Relaxed structures from a DFT study of the hcp Ru(0001) / L12 Zr3Al(111) junction

They can include metastable forms and reference structures, such as a clean host or a free molecule. Learned potentials proposed many of the starting structures, and made any amorphous part.

One of the parted halves (15 Al and 45 Zr atoms, net moment 0.1 μB), relaxed in r2SCAN with the first 24 atoms held:
60
Lattice="10.7697 0 0 -5.3848 9.3268 0 0 0 34" pbc="T T F"
Zr 0.453 0.773 24.929
Zr 5.838 0.773 24.929
Zr 3.145 2.328 24.929
Al 8.53 2.328 24.929
Zr 0.453 3.882 24.929
Zr 5.838 3.882 24.929
Zr -2.24 5.437 24.929
Al 3.145 5.437 24.929
Zr 0.453 6.991 24.929
Zr 5.838 6.991 24.929
Al -2.24 8.546 24.929
Zr 3.145 8.546 24.929
Zr 2.248 0.773 27.451
Zr 7.633 0.773 27.451
Zr -0.445 2.328 27.451
Al 4.94 2.328 27.451
Zr 2.248 3.882 27.451
Zr 7.633 3.882 27.451
Al -0.445 5.437 27.451
Zr 4.94 5.437 27.451
Zr -3.137 6.991 27.451
Zr 2.248 6.991 27.451
Zr -0.445 8.546 27.451
Al 4.94 8.546 27.451
Al 8.529 2.327 17.342
Al 3.144 5.436 17.342
Al -2.241 8.545 17.342
Zr 0.417 0.712 17.433
Zr 5.81 0.829 17.44
Zr 3.209 2.327 17.441
Zr 5.802 3.82 17.433
Zr 0.422 3.937 17.438
Zr -2.176 5.44 17.441
Zr 0.418 6.929 17.433
Zr 5.808 7.045 17.44
Zr 3.209 8.547 17.441
Zr 2.237 0.792 19.876
Zr 7.624 0.761 19.883
Zr -0.424 2.329 19.874
Al 4.94 2.329 19.851
Zr 2.239 3.87 19.88
Zr 7.622 3.901 19.874
Al -0.445 5.438 19.851
Zr 4.961 5.439 19.875
Zr -3.146 6.979 19.883
Zr 2.238 7.01 19.876
Zr -0.424 8.547 19.873
Al 4.94 8.547 19.851
Zr 4.041 0.772 22.403
Zr 9.428 0.773 22.405
Al 1.35 2.329 22.404
Zr 6.733 2.329 22.406
Zr -1.344 3.881 22.403
Zr 4.042 3.882 22.404
Zr 1.347 5.437 22.406
Al 6.734 5.437 22.404
Zr -1.342 6.991 22.404
Zr 4.041 6.99 22.403
Zr -4.037 8.546 22.406
Al 1.35 8.546 22.404
